With r2SCAN-L, we obtain for the Mg-Sc-Ti compound MgScTi (P4/nmm) a volume of 21 Å³/atom.
Calculations on Ga$_4$BAs$_5$ (I-4m2) with DFT-PBEsol yield a volume of 21 Å³/atom.
Calculations on the barium bismuth selenide BaBiSe$_3$ (Imma) with MS2 (remark: doubtful: it includes the strain energy of another functional's geometry) yield a formation energy of -0.9 eV/atom.
Calculations on AlGaN2 (P4/mmm) (1 + 1 superlattice) with DFT (r2SCAN) yield a calculated band gap of 1.7 eV.